DFT results

compound & space group & case & theory & remark & surface energy per unit area [J m-2] & experiment \\
\hline
TiCu2Al4 & R3m & (11-20) surface, 4.2 Å film & r²SCAN+rVV10 & - & 1.5 & - \\
Ba$_4$N$_2$HBr(11-20) surface & R-3m, no. 166 & 6.0 Å film & r²SCAN+D3(BJ)-ATM & - & 0.7 & - \\
TaNi intermetallic & P4/nmm, no. 129 & (001) face, 5.8 Å film & TM & doubtful: it includes the strain energy of another functional's geometry & 3.9 & - \\
Ba2Sr2Ca3 & P-1 & (001) surface, 17.4 Å film & PBEsol & - & 0.5 & - \\
Ta$_2$Mo$_5$ intermetallic & I4/mmm, no. 139 & (001) face, 11.1 Å film & r2SCAN & - & 4.0 & - \\
SrZrPt$_2$ intermetallic & P4/mmm, no. 123 & (110) face, 12.0 Å film & PET-MAD-S 1.6 (machine-learned potential) & - & 1.0 & - \\
BaSr$_2$CaSb$_2$O(100) surface & I4mm, no. 107 & 9.9 Å film & LDA & doubtful: it includes the strain energy of another functional's geometry & 0.8 & - \\
Ti$_6$Ru$_5$Ir intermetallic & Immm, no. 71 & (001) face, 19.4 Å film & r²SCAN+SOC & doubtful: it includes the strain energy of another functional's geometry & 2.7 & - \\
Cs2PdH2 & Pnnm & (001) surface, 13.6 Å film & r²SCAN+SOC & doubtful: it includes the strain energy of another functional's geometry & 0.2 & - \\
silver tin selenide Ag$_4$Sn$_2$Se$_5$ & R-3m, no. 166 & (10-11) face, 3.6 Å film & HSE06 & doubtful: it includes the strain energy of another functional's geometry & 0.2 & - \\
Ba$_5$Mg$_4$In$_4$ intermetallic & C2/m, no. 12 & (101) face, 14.1 Å film & AM05 & doubtful: it includes the strain energy of another functional's geometry & 0.7 & - \\
ordered Ta$_{0.5}$Nb$_{0.5}$W$_{0.5}$Mo$_{0.5}$(110) surface & P4mm, no. 99 & 9.0 Å film & r2SCAN & - & 2.9 & - \\
Mg$_2$Si$_3$O$_8$(110) surface & C2/m, no. 12 & 4.7 Å film & rigid-ion Morse (force field) & - & 1.0 & - \\
zinc bismuth fluoride ZnBi$_2$F$_8$ & C2/m, no. 12 & (010) face, 11.0 Å film & PBEsol & - & 0.4 & - \\
Ruddlesden-Popper Rb$_3$Cd$_2$Cl$_7$(001) surface & - & 13.1 Å film & r²SCAN+D4 & - & 0.1 & - \\
TiMnRuAl intermetallic & F-43m, no. 216 & (110) face, 4.2 Å film & PBEsol & doubtful & 2.3 & - \\
SrPtAs & P-6m2 & (11-20) surface, 8.5 Å film & r²SCAN+SOC & doubtful: it includes the strain energy of another functional's geometry & 1.0 & - \\
hexagonal LaH$_3$O$_3$(0001) surface & - & 5.7 Å film & r²SCAN+D3(BJ)+SOC & - & 0.9 & - \\
Y2C electride & R-3m & (11-20) surface, 7.1 Å film & SG4 & doubtful: it includes the strain energy of another functional's geometry & 1.4 & - \\
manganese nickel germanide MnNi$_4$Ge & C2/m, no. 12 & (100) face, 15.0 Å film & r2SCAN & - & 2.3 & - \\
Pd5Au2Te & I4/mmm & (100) surface, 10.2 Å film & PBEsol & - & 1.4 & - \\
t-HfO$_2$(101) surface & - & 11.7 Å film & HSE06 & - & 1.2 & - \\
SrAuSbTe3 & P21/m & (010) surface, 11.0 Å film & MACE-MPA-0 (machine-learned potential) & - & 0.3 & - \\
silver sulfide AgS$_2$ & Pa-3, no. 205 & (001) face, 6.1 Å film & HSE06 & doubtful: it includes the strain energy of another functional's geometry & 0.2 & - \\
zirconium indium nitride Zr$_2$InN & R-3m, no. 166 & (11-20) face, 9.8 Å film & r²SCAN+SOC & doubtful: it includes the strain energy of another functional's geometry & 1.6 & - \\
WZnAl$_2$ intermetallic & I-4m2, no. 119 & (100) face, 9.2 Å film & HSE06 & doubtful: it includes the strain energy of another functional's geometry & 2.4 & - \\
bcc Ta(311) surface & - & 5.4 Å film & vdW-DF2 & doubtful: it includes the strain energy of another functional's geometry & 2.4 & Ta (bcc, Im-3m): mean surface energy = 2.9 J/m² (value for 0 K) \\
ZnTa2O6 & P42/mnm & (100) surface, 4.7 Å film & MACE-MPA-0 (machine-learned potential) & - & 0.8 & - \\
hcp Sn & P63/mmc & (10-11) surface, 10.2 Å film & LDA (VWN) & doubtful: it includes the strain energy of another functional's geometry & 0.5 & Sn (I41/amd): mean surface energy = 0.68 J/m² (at the melting point) \\
Y6RhZn5 & Cmmm & (010) surface, 22.2 Å film & HISS & doubtful: it includes the strain energy of another functional's geometry & 1.2 & - \\
Ag$_7$Cu$_3$ intermetallic & Amm2, no. 38 & (010) face, 7.9 Å film & r2SCAN & - & 1.1 & - \\
Ag2In3 & P4/mbm & (100) surface, 11.2 Å film & vdW-DF-cx & doubtful: it includes the strain energy of another functional's geometry & 0.8 & - \\